First-principles data

At the r2SCAN on HSE06 geometries level, a pair made of a germanium-on-aluminum substitution and an oxygen-on-nitrogen substitution in aluminum nitride (AlN) (charge -1, spin 1/2, about C1 symmetry, nucleus: O with 3 Al at 1.77 to 1.84 Å, part of the defect, 2.59 Å from the atom with the most spin) (remark: this charge is never the stable one) shows a ¹⁷O quadrupole coupling constant of 3.88 MHz and a Voronoi spin population of the atom of 0.023 electrons.